Simulation summary

Q: What does HSE06+BSE give for high-cristobalite AlPO<sub>4</sub>?
A: The ground-state direct-exciton binding energy is 1.562 eV and the n(589 nm) with excitonic effects is 1.502.
When AlPO4 (berlinite, P3121) is measured, the refractive index is 1.524 (at 589 nm).

Task: estimate the TM result for ordered Al<sub>0.5</sub>Ga<sub>0.5</sub>P<sub>0.25</sub>As<sub>0.25</sub>Sb<sub>0.5</sub> (space group Amm2) (remark: doubtful: the cell isn't fully relaxed).
Answer: mean atomic volume 24.8 Å3/atom

Q: What does DFT-r2SCAN give for CdCsSb (space group P6<sub>3</sub>/mmc)?
A: The m<sub>e</sub>* is 0.04 m_0.

Q: What does DD-r²SCANH+SOC give for GaAl3BAs5 (space group R3m) (+1.5% biaxial strain in the (0001) plane)?
A: The computed direct gap E<sub>g</sub>,dir is 0.752 eV.